Simulation summary

formula, space group, case, functional, remark, E_f [eV atom⁻¹], experiment
L12 ScPd3, -, -, SevenNet-0 (machine-learned potential), -, -0.9, -
MoGeSi, "I4mm, No. 107", -, r2SCAN meta-GGA, -, -0.3, -
Heusler HfCu2Al, Fm-3m, -, DFT-LDA, -, -0.4, -
Sr4S3O, "Pm-3m, No. 221", -, DFT (PBE), -, -2.2, -
TiWRuAl, "F-43m, No. 216", -, PET-MAD-S 1.6 (machine-learned potential), -, -0.2, -
Na4I3Br, "Pm-3m, No. 221", -, TPSS, -, -1.5, -
cubic antiperovskite Sr3NSb, -, -, DFT (PBEsol), -, -1.0, -
ZrInN2, "P4/nmm, No. 129", 2 + 2 superlattice, WC, -, -0.8, -
HfPtSi, "F-43m, No. 216", -, PET-OMat-S (machine-learned potential), -, -1.0, -
CaB6 (calcium hexaboride), "Pm-3m, No. 221", -, DFT (PBEsol), -, -0.4, formation enthalpy -28.6 kcal/mol (298 K)
MoCu2Al, "F-43m, No. 216", -, DFT (PBEsol), -, 0.2, -
Cd3HgS4, Cm, -, DFT (PBE), doubtful: it includes the strain energy of another functional's geometry, -0.5, -
Al3PAs2, I-4m2, -, vdW-DF-cx, -, -0.5, -
TiVCN, "P3m1, No. 156", -, MACE-MPA-0 (machine-learned potential), -, -1.0, -
HfZr3Al2C2, P3m1, -, DFT-LDA, -, -0.7, -
zinc-blende ZnSe, F-43m, -, PW91, -, -0.7, "formation enthalpy -163 kJ/mol, or -0.8447 eV/atom (298 K)"